Calculated properties

- ZrNbHgC (P-3m1): r2SCAN meta-GGA atomic volume 17 Å³/atom
- ilmenite magnesium metastannate: PBEsol-1/2 offset of the smallest direct gap above the band gap calculated with PBEsol-1/2 0.19 eV
- copper cadmium tin sulfide Cu2CdSn3S8 (R-3m, rhombohedral): HSE06 hybrid DFT calculated direct band gap 1.68 eV
- Co2CuGe2 (Pmma): r2SCAN meta-GGA density ρ 8.63 g cm⁻³, decomposition energy ΔEd (compound minus competing phases) 24 meV per atom, cohesive energy 4.27 eV atom⁻¹, D(EF) 0.41 per eV per atom
- Ta4SiC2 (Cmcm): r2SCAN meta-GGA atomic volume 13 Å³/atom
- cobalt gallium germanide Co2Ga2Ge (P-3m1, trigonal): r2SCAN+rVV10 bulk modulus K 169 GPa
- Ta2Cr intermetallic (I4/mmm, tetragonal), (1 0 3) face: r2SCAN+rVV10 E_surf 3.0 J/m^2
- Cd2SiO4 (Pnma), gap: HSE06, wavelength: 420, thickness: 500: r2SCAN with independent particles and HSE06's gap, at 420 nm n at 420 nm (for ħω < direct Eg) 1.772, birefringence at 420 nm (if below the direct band gap) 0.037
- zinc titanium oxide Zn3Ti2O7 (Cmc2_1, orthorhombic): r2SCAN meta-GGA shear modulus μ 77 GPa, Young's modulus 200 GPa
- lithium copper oxide LiCuO (I4/mmm, tetragonal), temperature: 300, carriers: holes, doping: 19: r2SCAN's bands with HSE06's correction to the gap (with spin-orbit coupling) calculated band gap including spin-orbit coupling 2.42 eV
- MgZr5N6 (C2/m): r2SCAN meta-GGA bulk modulus K 245 GPa
- strontium nickel arsenide SrNi5As3 (Cmcm, orthorhombic), (1 1 3) face, no spin: r2SCAN meta-GGA E_surf 1.2 J/m^2
- Pd7Te (Fm-3m), (110) surface: r2SCAN meta-GGA E_surf 1.4 J/m^2
- BeZnSi2P4 (I-4): evGW0 calculated electronic band gap 2.2 eV
- Y3GaO6 (Cmc21), (110) surface: r2SCAN+rVV10 E_surf 1.3 J/m^2
- copper cadmium oxide Cu2CdO4 (I4_1/a, tetragonal): r2SCAN+rVV10 atomic volume 11 Å³/atom